## InBiO3 (space group R3c)
HISS+SOC results
calculated band gap: 4.59 eV

## Mg2CdHgTe4 (space group I-4), Bi substituting for Te, 1 in 16
DFT-PBEsol results
remark: doubtful
net spin moment of the cell: 1 μB
largest spin moment on one atom: 0.244 μB